Task: estimate the PBEsol + Boltzmann transport with a constant relaxation time result for hexagonal LiYGa₄ intermetallic (P6̄m2) (r²SCAN geometry) (remark: the same calculation in r2SCAN missed its lab check on Hall coefficients for a constant mean free path; the mean Hall coefficient's sign depends on the scattering that is assumed).
Answer: ordinary R_H (B ∥ a, B → 0, 295 K) -8.80 ×10⁻¹⁰ m³/C, low-field ordinary R_H (295 K, H ∥ c) 45.9 ×10⁻¹⁰ m³/C and orientationally averaged weak-field ordinary Hall coefficient at 295 K 9.43 ×10⁻¹⁰ m³/C

Q: What does rev-vdW-DF2 give for RuCl(CO) adsorbed on Ru/Si-terminated CsCl-type RuSi(110) (remark: this method missed its lab check)?
A: The E_f [Ru(s)/CH₄(g)/H₂O(g)/HCl(g)/H₂(g) references] is 1.01 eV.

Q: What does HSE06 hybrid DFT give for Nb substitutional at the Pt site of freestanding single-layer 1T-PtSe₂ (remark: such sites, shapes and spins missed their lab check)?
A: The net magnetic moment from spin at q = +1 is 0.0 μB, the minimum Nb–Se distance for defect charge +1 is 2.48 Å, the Bader charge on Nb (q = +1) is 1.79 e, the net magnetic moment from spin at q = 0 is 1 μB, the minimum Nb–Se distance for defect charge 0 is 2.49 Å and the Bader charge on Nb (q = 0) is 1.67 e.

Task: estimate the r²SCAN-D4/SMD//B3LYP-D4 with no outer waters result for the aqueous equilibrium [MoO4]²⁻ + H4SiO4 ⇌ [MoO3(H2SiO4)]²⁻ + H2O (ligand, in any protonation state: silicate) (remark: not checked against measurements, and ωB97M-V/SMD's mean absolute error on binding constants is 8.1 log units).
Answer: logarithm of the equilibrium constant (log_10 K) at 25 °C -3.8

Q: What does scalar-relativistic r²SCAN give for the Kr–Pb pair (neutral atoms, isolated) (lowest potential curve found, separated-atom asymptote set to zero) (remark: not checked against measurements)?
A: The interaction energy at a separation of 0.8 Å is 684.7 eV, the interaction energy at a separation of 0.9 Å is 425.4 eV and the interaction energy at a separation of 1 Å is 270.6 eV.

Task: estimate the DD-r²SCAN + one-dimensional multiphonon theory with HSE06 coupling result for the point defect Feᵢ in zinc blende SiGe (alloy with ordered site occupancy, spin-only moment 3 μ_B at charge state +1, 2 μ_B at charge state 0) (remark: from an extrapolated curve; other routes probably dominate; such values missed their lab check badly, and real capture can be far faster).
Answer: direct multiphonon electron capture cross-section at 300 K, charge state +1 6.5e-22 cm²

Q: What does r²SCAN+rVV10//rev-vdW-DF2 give for SiHI₃ adsorbed on the (101̄2) facet of NbSi₂ with Si as the terminating layer (remark: the same calculation in rev-vdW-DF2 missed its lab check on binding energies; an adsorbate has partly split; some starts fell apart, so it may be short-lived)?
A: The Gibbs free energy change on adsorption (harmonic) at 200 °C and 10 Pa is -0.36 eV, the Gibbs free energy change on adsorption (harmonic) at 300 °C and 10 Pa is -0.09 eV and the Gibbs free energy change on adsorption (harmonic) at 400 °C and 10 Pa is 0.17 eV.

Task: estimate the ωB97M-V/SMD//B3LYP-D4 result for the reaction of the F⁻ anion with Si(OH)₂F–OSi(OH)₃ (model compound for SiO₂) that cleaves the Si–O linkage in water (explicit solvation by 3 further H2O, 1 mol dm⁻³ etchant, by an associative mechanism) (remark: this method missed its lab check).
Answer: gas-phase electronic contribution to the activation free energy at 25 °C 47.2 kJ mol⁻¹, continuum solvation contribution to the Gibbs energy of activation at 25 °C 24.2 kJ mol⁻¹, ΔZPE term of the free-energy barrier ΔG‡ at 25 °C -6.1 kJ mol⁻¹, thermal enthalpy contribution to ΔG‡ at 25 °C -1.2 kJ mol⁻¹ and -TΔS term in the Gibbs free energy barrier at 25 °C 1.2 kJ mol⁻¹

Q: What does LAK on r²SCAN geometries give for an O atom (bonded to 1 In, 1 Ga and 1 Zn at 1.81 to 2.07 Å) in a-In–Ga–Zn–O with cation ratio In:Ga:Zn = 2:2:1 (non-defective cell, melt-quench realization 4) (remark: such values missed their lab check; a learned potential made the glass)?
A: The ¹⁷O NMR quadrupolar coupling parameter C_Q is -4.56 MHz.

Q: What does optB88-vdW//rev-vdW-DF2 give for H2 adsorbed on Al/Sc-terminated Al3Sc(111) precovered with 13.8 N per nm² (1.16 nm² cell) (remark: the same calculation in rev-vdW-DF2 missed its lab check on clean surfaces; the surface itself rearranges; the layer rearranges into a lower form than its reference; the layer is metastable; it binds differently on the clean surface)?
A: The shift in adsorption energy vs. the clean surface (positive if weaker) is 0.17 eV.

Task: estimate the optB88-vdW//r²SCAN+rVV10 result for a full inhibitor layer of FC6H4NH2 (bound by FC6H4NH2 → C6H5NF* + ½ H2) on bare Cu(111) surface (lateral cell area 1.48 nm², 5.4 molecules per square nanometre) (remark: r2SCAN+rVV10 missed its lab check on layers' densities and losses; the full layer is unfavourable at 200 °C and 100 Pa).
Answer: mean ΔE_r per molecule -0.27 eV and adsorption reaction energy of the weakest-bound molecule in the layer (negative = exothermic) -0.08 eV

Q: What does r2SCAN meta-GGA give for an O atom (neighbours Ga at 1.83 Å (which has 4 O), Zn at 1.91 Å (4 O), Zn at 1.97 Å (4 O); 2.53 Å from the defect) at an O vacancy (charge 0; the missing O was bonded to 2 In and 2 Zn; nearest metals In at 1.6 Å, In at 1.9 Å, Zn at 2.4 Å, Zn at 3.1 Å and Ga at 3.6 Å) in amorphous InGaZnO4 of low density (5.53 g/cm³) (remark: not checked against measurements; a learned potential made the glass; with the core hole its sign may differ)?
A: The O 1s BE shift (initial state only) vs. mean O BE of the defect-free film is 0.10 eV and the change in the atom's initial-state O 1s binding energy on introducing the defect is 0.45 eV.